DFT results

- AgAuPdCa [I-4m2, no. 119]: HISS DOS within ~0.2 eV of E_F 0.213 states/eV per atom, average electron speed at the Fermi level 10.87 10⁵ m/s
- ordered Hf0.8Ti0.2C(1 0 0) slab [I4/m, no. 87], 3.6 Å thick: SG4 (remark: doubtful) DOS within ~0.2 eV of E_F 0.265 states/eV per atom
- GaPt2Zr2(1 0 0) slab [C2/c, no. 15], 17.7 Å thick: HSE DOS within ~0.2 eV of E_F 0.589 states/eV per atom
- Ga4IrCa(0 0 1) slab [Pmma, no. 51], 20.7 Å thick: HSE DOS within ~0.2 eV of E_F 0.304 states/eV per atom
- Al2AgSrSi(0 1 0) slab [Imm2, no. 44], 4.4 Å thick: r²SCAN DOS within ~0.2 eV of E_F 0.230 states/eV per atom
- CrLaAs2(11-20) slab [R-3m, no. 166], 4.0 Å thick: GAM DOS within ~0.2 eV of E_F 0.636 states/eV per atom, electron spin polarization in an energy window around E_F 97.05 %, largest local magnetic moment (spin contribution) 3.373 μB
- FeB-type zirconium monogermanide: HSE DOS within ~0.2 eV of E_F 0.181 states/eV per atom
- Cu2Ni3Co, slab cut parallel to the (0001) plane, ≈12 Å thick, Ni → Pt substitution at the outermost Ni sites: r²SCAN DOS within ~0.2 eV of E_F 0.706 states/eV per atom, largest local magnetic moment (spin contribution) 2.007 μB
- Zn2Rh2Mg, slab cut parallel to the (100) plane, thickness t ≈ 14 Å (ordered-cell indices), Al substitution at the outermost Zn sites: vdW-DF3-opt1 DOS within ~0.2 eV of E_F 0.366 states/eV per atom
- AlScYMg(1 1 0) slab [F-43m, no. 216], 7.5 Å thick: r²SCAN DOS within ~0.2 eV of E_F 0.791 states/eV per atom
- AgTi2(1 0 1) slab [I4/mmm, no. 139], 5.6 Å thick: HSE DOS within ~0.2 eV of E_F 0.717 states/eV per atom
- CrNa2KO4 [I-42m, no. 121]: r²SCAN (remark: doubtful) DOS within ~0.2 eV of E_F 0.276 states/eV per atom
- Zn4AuPt3 [P4/mmm, no. 123]: WC DOS within ~0.2 eV of E_F 0.235 states/eV per atom
- Mn4ZnGaC2 [P-6m2], (11-20) surface, 7.1 Å film: BEEF-vdW DOS within ~0.2 eV of E_F 0.567 states/eV per atom, electron spin polarization in an energy window around E_F -20.47 %, largest local magnetic moment (spin contribution) 2.696 μB
- MoW6 [C2/m, no. 12]: LDA+SOC DOS within ~0.2 eV of E_F 0.469 states/eV per atom
- Hf6PtSe2 [P-62m]: r2SCAN+SOC DOS within ~0.2 eV of E_F 0.452 states/eV per atom
- NiIn2 [Fddd], (100) surface, 7.9 Å film: AM05 DOS within ~0.2 eV of E_F 0.518 states/eV per atom
- FeLuNO(1 1 0) slab [P4/mmm, no. 123], 4.6 Å thick: r²SCAN DOS within ~0.2 eV of E_F 0.278 states/eV per atom, electron spin polarization in an energy window around E_F -99.99 %, largest local magnetic moment (spin contribution) 3.542 μB
- Al3CuAg(1 1 0) slab [I4mm, no. 107], 5.9 Å thick: r2SCAN+D4 DOS within ~0.2 eV of E_F 0.473 states/eV per atom
- NiIr2La2(1 0 0) slab [Immm, no. 71], 6.4 Å thick: BLYP DOS within ~0.2 eV of E_F 1.186 states/eV per atom
- Ru3Nb(1 0 0) slab [I4/mmm, no. 139], 3.8 Å thick: optB88-vdW DOS within ~0.2 eV of E_F 1.762 states/eV per atom
- Pd3Sc2Y(1 1 0) slab [P4/mmm, no. 123], 4.7 Å thick: r2SCAN+D3(BJ) DOS within ~0.2 eV of E_F 0.746 states/eV per atom
- Ga2NiRhSr(1 0 0) slab [I-4m2, no. 119], 6.2 Å thick: r²SCAN DOS within ~0.2 eV of E_F 0.524 states/eV per atom
- Ga2Co4Ca3 [C2/m, no. 12]: r²SCAN DOS within ~0.2 eV of E_F 0.397 states/eV per atom, electron spin polarization in an energy window around E_F 11.57 %, largest local magnetic moment (spin contribution) 1.411 μB
- AlAg, slab cut parallel to the (100) plane, approximately 9 Å thick, {110} in cubic notation, with tin replacing the outermost aluminum: GGA-PBEsol (remark: doubtful) DOS within ~0.2 eV of E_F 0.324 states/eV per atom
- NbW2Mo8 [C2/m], (100) surface, 5.6 Å film: GGA-PBEsol DOS within ~0.2 eV of E_F 1.069 states/eV per atom
- CoIrGe4(1 0 1) slab [P4/mmm, no. 123], 6.6 Å thick: r2SCAN+rVV10 DOS within ~0.2 eV of E_F 0.508 states/eV per atom
- Zn2Cu3Mg, slab cut parallel to the (10-10) plane, ≈11 Å thick, Cu → Ni substitution at the outermost Cu sites: vdW-DF2 DOS within ~0.2 eV of E_F 0.389 states/eV per atom
- Fe2Mg(10-10) slab [P63/mmc, no. 194], 12.4 Å thick: WC DOS within ~0.2 eV of E_F 0.932 states/eV per atom, electron spin polarization in an energy window around E_F -40.05 %, largest local magnetic moment (spin contribution) 2.916 μB
- Al2ZnAu8(0 0 1) slab [P-1, no. 2], 13.2 Å thick: SOGGA DOS within ~0.2 eV of E_F 0.335 states/eV per atom
- In3Sr2 [Fdd2, no. 43]: HSE DOS within ~0.2 eV of E_F 0.430 states/eV per atom
- PtPd2Au [R-3m], (10-10) surface, 8.0 Å film: HSE12s DOS within ~0.2 eV of E_F 0.765 states/eV per atom